Computed values

RPBE//rev-vdW-DF2 gives formation of cyclo[CH$_{2}$CH$_{2}$CH$_{2}$CHCH$_{2}$CH$_{2}$CHCH]* and H* from cyclo[CH$_{2}$CH$_{2}$CH$_{2}$CH$_{2}$CH$_{2}$CH$_{2}$CHCH]* on the Ir(100) facet a barrier height from the adsorbed reactant to the transition state of 1.21 eV and an energy of the activated complex relative to the reactant in the gas phase of 0.61 eV. optB88-vdW//rev-vdW-DF2 gives the reaction CH3CH2OH* → CH3CH2O* + H* on Mo(110) precovered with 2.3 acac per nm² (1.75 nm² cell, acac: acetylacetonate) (remark: the same calculation in rev-vdW-DF2 missed its lab check on clean surfaces' barriers; the layer has a lower arrangement that the search missed; the barrier may be too high, as the path starts above the reactants' lowest state) a barrier height from the adsorbed reactant to the transition state of 0.65 eV and a reverse activation barrier from the separately adsorbed products of 2.03 eV. r²SCAN+rVV10//rev-vdW-DF2 gives CHCHCHCHCHCH(a) → CHCHCHCCHCH(a) + H(a) on the Rh(100) facet (remark: the same calculation in rev-vdW-DF2 missed its lab check) a barrier height from the adsorbed reactant to the transition state of 0.51 eV. RPBE//rev-vdW-DF2 gives the reaction Ru(tmm)(CO)3* → Ru(tmm)(CO)2* + CO* on Ru(10-15) precovered with 8.9 O per nm² (1.69 nm² cell, tmm: trimethylenemethane) (remark: the layer rearranges into a higher form than its reference, and a lower one may exist; an adsorbed state may be short-lived; the layer has a lower arrangement that the search missed; the barrier may be far too high, as the path may not begin at the reactant's lowest pose; the search may have missed a lower arrangement of the layer) a barrier height from the adsorbed reactant to the transition state of 0.49 eV. rev-vdW-DF2 gives the reaction Al(CH3)2Cl* → Al(CH3)Cl* + CH3* on Al-terminated RuAl(100) precovered with 1.9 dmbd per nm² (1.61 nm² cell, dmbd: 2,3-dimethylbutadiene) (remark: this method missed its lab check on clean surfaces' barriers) a barrier height from the adsorbed reactant to the transition state of 0.81 eV and an energy of the activated complex relative to the reactant in the gas phase of -0.79 eV.